A C atom (bonded to 2 H, N and C; C-N 1.49 Å, C-C 1.52 Å; one of 2 alike) of intact adsorbed Zr(NEtMe)4 on pristine p(2×2)-reconstructed Si(100) with buckled dimers (at a coverage of 0.42/nm²) was studied in r²SCAN ΔSCF on r²SCAN+rVV10 geometries (remark: not checked against measurements; partly dissociated, with a bond stretched by over 18%), where its core-level C 1s binding-energy shift (relative to C bonded to 2 H, N and C in gaseous Zr(NEtMe)4) equals 0.11 eV, its initial-state part of the C 1s shift (relative to C bonded to 2 H, N and C in gaseous Zr(NEtMe)4) equals 1.73 eV and its final-state (screening) part of the C 1s shift (relative to C bonded to 2 H, N and C in gaseous Zr(NEtMe)4) equals -1.62 eV.

Within RPBE ΔSCF on r²SCAN+rVV10 geometries, a C atom (bonded to H, 2 C and Pt, and to Mo of the surface) of intact adsorbed Pt(MeCp)Me3 on adsorbate-free Mo(110) (at a coverage of 0.89/nm²) (remark: not checked against measurements; partly dissociated, with a bond stretched by over 18%) is found to have a core-level C 1s binding-energy shift (relative to C bonded to H, 2 C and Pt in gaseous Pt(MeCp)Me3, 1.41, 1.43 and 2.33 Å from its heavy neighbours, after adding the adsorbate-free surface's work function) of -1.33 eV.

A C atom (in C5H2F5O2; bonded to 3 F and C) of reacted hexafluoroacetylacetone (enol) (split into C5H2F5O2 (on Al and N) and F (on Al)) on bare AlN(10-10) (coverage 1.08 per nm²) was studied in HSE06 ΔSCF on r²SCAN+rVV10 geometries (remark: not checked against measurements; other products may be lower; less sure, as electrons probably drifted into a level that the hole pulls down), where its core-level C 1s binding-energy shift (relative to C bonded to 3 F and C in gaseous Hhfac, 1.34, 1.34, 1.34 and 1.52 Å from its heavy neighbours) equals -1.70 eV.

A C atom (bonded to 2 H and 2 C) of intact adsorbed (3-aminopropyl)triethoxysilane on dried amorphous SiO2, with strained, exposed Si and 1.4 free OH per nm² (coverage 0.69 per nm²) was studied in r²SCAN ΔSCF on r²SCAN+rVV10 geometries (remark: not checked against measurements; one small patch, and a learned potential made the glass; the surface is metastable, as it has a lower form), where its core-level C 1s binding-energy shift (relative to C bonded to 2 H and 2 C in gaseous APTES) equals 0.86 eV, its initial-state part of the C 1s shift (relative to C bonded to 2 H and 2 C in gaseous APTES) equals 1.60 eV and its final-state (screening) part of the C 1s shift (relative to C bonded to 2 H and 2 C in gaseous APTES) equals -0.74 eV.

Within HSE06 ΔSCF on r²SCAN+rVV10 geometries, a C atom (bonded to 3 H and C; one of 2 alike) of intact adsorbed acetylacetone (enol) on amorphous Al₂O₃ with a surface fluorine density of 7.2 nm⁻² (at a coverage of 0.90/nm²) (remark: not checked against measurements; one small patch, and a learned potential made the glass; the surface is metastable, as it has a lower form) is found to have a core-level C 1s binding-energy shift (relative to C bonded to 3 H and C in gaseous Hacac, a mean over 2 such atoms) of 0.57 eV.

Within PBEsol ΔSCF on r²SCAN+rVV10 geometries, a C atom (in C2H6, which has no bond to the surface; bonded to 3 H and C; one of 2 alike) of reacted InMe3 (split into CH3ClIn (with Cl from the slab, on Si) and C2H6 (with no bond to the surface)) on Si₀.₅Ge₀.₅(100)-2×1 with 1 ML of Cl (one on every dimer atom) (at a coverage of 0.82/nm²) (remark: not checked against measurements; one random arrangement of the alloy; other products may be lower) is found to have a core-level C 1s binding-energy shift (relative to C bonded to 3 H and In in gaseous InMe3) of 0.20 eV.

A C atom (bonded to 3 H and O; one of 3 alike) of intact adsorbed Si(nPr)(OMe)3 on hydroxylated (-111) surface of monoclinic HfO₂ with 2.3 terminal and 2.3 bridging OH groups per nm² (at a coverage of 0.76/nm²) was studied in r²SCAN ΔSCF on r²SCAN+rVV10 geometries (remark: not checked against measurements), where its core-level C 1s binding-energy shift (relative to C bonded to 3 H and O in gaseous Si(nPr)(OMe)3, a mean over 3 such atoms) equals -0.88 eV, its initial-state part of the C 1s shift (relative to C bonded to 3 H and O in gaseous Si(nPr)(OMe)3, a mean over 3 such atoms) equals 0.36 eV and its final-state (screening) part of the C 1s shift (relative to C bonded to 3 H and O in gaseous Si(nPr)(OMe)3, a mean over 3 such atoms) equals -1.24 eV.

A C atom (in C5HF6O2; bonded to 3 F and C; one of 2 alike) of reacted hexafluoroacetylacetone (enol) (split into C5HF6O2 (on In) and H (on O)) on fluorinated bixbyite In₂O₃(111) surface (3.4 bridging F/nm²) (at a coverage of 0.56/nm²) was studied in HSE06 ΔSCF on r²SCAN+rVV10 geometries (remark: not checked against measurements; other products may be lower), where its core-level C 1s binding-energy shift (relative to C bonded to 3 F and C in gaseous Hhfac, a mean over 2 such atoms) equals -1.05 eV.

A C atom (bonded to 3 H and N; one of 8 alike) of intact adsorbed Ti(NMe2)4 on Ru(0001) with one hcp-bound O atom per four top-layer Ru atoms (2×2 periodicity) (at a coverage of 0.99/nm²) was studied in RPBE ΔSCF on r²SCAN+rVV10 geometries (remark: not checked against measurements), where its core-level C 1s binding-energy shift (relative to C bonded to 3 H and N in gaseous Ti(NMe2)4, a mean over 8 such atoms, after adding the adsorbate-free surface's work function) equals -0.54 eV.

Within PBEsol ΔSCF on r²SCAN+rVV10 geometries, a C atom (in C3H7O; bonded to H, O and 2 C) of reacted AlMe2(OiPr) (split into Al (on N), 2 × CH3 (on Si) and C3H7O (on Si)) on pristine β-Si₃N₄(0001) (at a coverage of 0.67/nm²) (remark: not checked against measurements; the surface is metastable, as it has a lower form; other products may be lower) is found to have a core-level C 1s binding-energy shift (relative to C bonded to H, O and 2 C in gaseous AlMe2(OiPr)) of 0.29 eV.

A C atom (bonded to H and 2 C, and to Ge of the surface) of intact adsorbed MgCp2 on pristine p(2×2)-reconstructed Ge(100) with buckled dimers (at a coverage of 0.78/nm²) was studied in r²SCAN ΔSCF on r²SCAN+rVV10 geometries (remark: not checked against measurements; partly dissociated, with a bond stretched by over 18%), where its core-level C 1s binding-energy shift (relative to C bonded to H, 2 C and Mg in gaseous MgCp2) equals -0.69 eV, its initial-state part of the C 1s shift (relative to C bonded to H, 2 C and Mg in gaseous MgCp2) equals 1.27 eV and its final-state (screening) part of the C 1s shift (relative to C bonded to H, 2 C and Mg in gaseous MgCp2) equals -1.96 eV.

Within PBEsol ΔSCF on r²SCAN+rVV10 geometries, a C atom (in C8H25HfN4; bonded to 3 H and N; one of 8 alike) of reacted Hf(NMe2)4 (turned into C8H25HfN4 (with H from the slab, on O)) on OH/4H-SiC(0001) (1 OH on every top-layer Si) (at a coverage of 1.02/nm²) (remark: not checked against measurements; an idealized termination; other products may be lower) is found to have a core-level C 1s binding-energy shift (relative to C bonded to 3 H and N in gaseous Hf(NMe2)4, a mean over 8 such atoms) of -0.44 eV.

A C atom (bonded to 3 H and O; one of 4 alike) of intact adsorbed Sn(OMe)4 on adsorbate-free Cu(111) (at a coverage of 1.14/nm²) was studied in r²SCAN ΔSCF on r²SCAN+rVV10 geometries (remark: not checked against measurements; partly dissociated, with a bond stretched by over 18%; the hole is probably overscreened in this small cell; a charge-transfer final state, so the main line may lie higher), where its core-level C 1s binding-energy shift (relative to C bonded to 3 H and O in gaseous Sn(OMe)4, after adding the adsorbate-free surface's work function) equals -0.94 eV and its final-state (screening) part of the C 1s shift (relative to C bonded to 3 H and O in gaseous Sn(OMe)4, after adding the adsorbate-free surface's work function) equals -1.44 eV.

A C atom (bonded to H, 2 C and Ru; one of 4 alike) of intact adsorbed tricarbonyl(1,3-cyclohexadiene)ruthenium on bare Co(0001) (coverage 1.19 per nm²) was studied in RPBE ΔSCF on r²SCAN+rVV10 geometries (remark: not checked against measurements), where its core-level C 1s binding-energy shift (relative to C bonded to H, 2 C and Ru in gaseous Ru(chd)(CO)3, a mean over 4 such atoms, after adding the adsorbate-free surface's work function) equals -1.61 eV.

A C atom (in C6H5S; bonded to H and 2 C, and to W of the surface; C-C 1.44 to 1.47 Å, C-surface W 2.20 Å; one of 2 alike) of reacted PhSH (split into C6H5S (on W) and H (on W)) on adsorbate-free W(110) (at a coverage of 0.88/nm²) was studied in PBEsol ΔSCF on r²SCAN+rVV10 geometries (remark: not checked against measurements; other products may be lower), where its core-level C 1s binding-energy shift (relative to C bonded to H and 2 C in gaseous PhSH, C-C 1.39 Å, the higher in binding energy of 2 such, after adding the adsorbate-free surface's work function) equals -1.44 eV.

A C atom (bonded to 1 C at 1.64 Å and 3 Si at 1.90 to 1.92 Å; 3.2 Å from the defect's centre; 1.3 Å into the 4H-SiC from the interface at the Si face (0001) of 4H-SiC) at a regular C-C bond with added 2 H (charge +2; 0.1 Å into the 4H-SiC from the interface at the Si face (0001) of 4H-SiC) in a stack of model 4 of a 4H-SiC slab with SiO₂-covered polar surfaces was studied in PBEsol ΔSCF on HSE06 geometries (remark: atoms' shifts narrowly missed their lab check; one small model of the interface; a bond of the stack has broken; the named bond stays whole, and another breaks), where its core-level C 1s binding-energy shift (relative to the same atom without the defect) equals 0.73 eV, its initial-state part of the C 1s shift (relative to the same atom without the defect) equals 0.75 eV and its final-state (screening) part of the C 1s shift (relative to the same atom without the defect) equals -0.02 eV.

Within r²SCAN ΔSCF on r²SCAN+rVV10 geometries, a C atom (bonded to 3 H and C) of intact adsorbed Si(nPr)Cl3 on (001)-oriented anatase TiO₂ after surface hydroxylation (4.7 × 10¹⁴ terminal OH groups/cm²) (at a coverage of 0.78/nm²) (remark: not checked against measurements; the real surface's full reconstruction is left out) is found to have a core-level C 1s binding-energy shift (relative to C bonded to 3 H and C in gaseous Si(nPr)Cl3) of -1.00 eV, an initial-state part of the C 1s shift (relative to C bonded to 3 H and C in gaseous Si(nPr)Cl3) of -0.03 eV and a final-state (screening) part of the C 1s shift (relative to C bonded to 3 H and C in gaseous Si(nPr)Cl3) of -0.97 eV.

A C atom (bonded to 3 H and S; one of 2 alike) of gaseous dimethyl disulfide (Me2S2) (isolated molecule) was studied in all-electron r²SCAN ΔSCF on r²SCAN+rVV10 geometries, where its core-level C 1s binding-energy shift (relative to C bonded to 4 H in gaseous CH4) equals 0.25 eV.

Within PBEsol ΔSCF on r²SCAN+rVV10 geometries, a C atom (in C3H7Si; bonded to 2 H and Si, and to 3 Ti of the surface; one of 2 alike) of reacted SiMe3Cl (split into C3H7Si (on Ti), 2 × H (on Ti) and Cl (on Ti)) on adsorbate-free Ti(0001) (at a coverage of 0.84/nm²) (remark: not checked against measurements; other products may be lower) is found to have a core-level C 1s binding-energy shift (relative to C bonded to 3 H and Si in gaseous SiMe3Cl, after adding the adsorbate-free surface's work function) of -1.98 eV.

A C atom (bonded to 3 H and Si; one of 3 alike) of intact adsorbed SiMe3(OMe) on clean C54-TiSi₂(001) (at a coverage of 0.64/nm²) was studied in r²SCAN ΔSCF on r²SCAN+rVV10 geometries (remark: not checked against measurements; the thin slab distorts; the surface is metastable, as it has a lower form; at best metastable, as a reacted form is lower; a bond of the surface opens; the hole is probably overscreened in this small cell), where its core-level C 1s binding-energy shift (relative to C bonded to 3 H and Si in gaseous SiMe3(OMe), after adding the adsorbate-free surface's work function) equals -1.10 eV and its final-state (screening) part of the C 1s shift (relative to C bonded to 3 H and Si in gaseous SiMe3(OMe), after adding the adsorbate-free surface's work function) equals -2.01 eV.

Within r²SCAN ΔSCF on r²SCAN+rVV10 geometries, a C atom (in C6H6N; bonded to N and 2 C) of the adsorbed product of the step OH* + aniline → NHPh* + H2O on (0001) face of hexagonal-phase La₂O₃ after hydroxylation, with OH at an areal density of 10.0 nm⁻² (at a coverage of 0.83/nm²) (remark: not checked against measurements; one of several forms of this termination; the surface is metastable, as it has a lower form; the product may have lower forms; a little less sure, as it converged slowly) is found to have a core-level C 1s binding-energy shift (relative to C bonded to N and 2 C in gaseous aniline) of -2.03 eV and a final-state (screening) part of the C 1s shift (relative to C bonded to N and 2 C in gaseous aniline) of -1.24 eV.

The beryllium–hydrogen complex (Be_C–Hᵢ) in cubic C in Fd-3m, no. 227 (charge -1, atom: C with 1 H at 1.12 Å, 3 C at 1.52 to 1.53 Å and 1 Be at 1.87 Å, 1.1 Å from the defect) was studied in r²SCAN ΔSCF (remark: such values missed their lab check; one k-point can split like atoms by about 0.3 eV; it made C-H's shift too negative), where its core-level C 1s binding-energy shift (relative to the perfect crystal) equals -1.34 eV.

A C atom (bonded to 3 H and Si; one of 3 alike) of intact adsorbed SiMe3Cl on bare GaN(10-10) surface (at a coverage of 1.01/nm²) was studied in HSE06 ΔSCF on r²SCAN+rVV10 geometries (remark: not checked against measurements; at best metastable, as a reacted form is lower), where its core-level C 1s binding-energy shift (relative to C bonded to 3 H and Si in gaseous SiMe3Cl) equals -0.48 eV.

A C atom (in C5H2F5O2; bonded to 2 C and O; one of 2 alike) of reacted hexafluoroacetylacetone (enol) (split into C5H2F5O2 (on Ti) and F (on Ti)) on bare TiN(100) surface (at a coverage of 0.86/nm²) was studied in PBEsol ΔSCF on r²SCAN+rVV10 geometries (remark: not checked against measurements; other products may be lower), where its core-level C 1s binding-energy shift (relative to C bonded to O and 2 C in gaseous Hhfac, a mean over 2 such atoms, after adding the adsorbate-free surface's work function) equals -4.44 eV.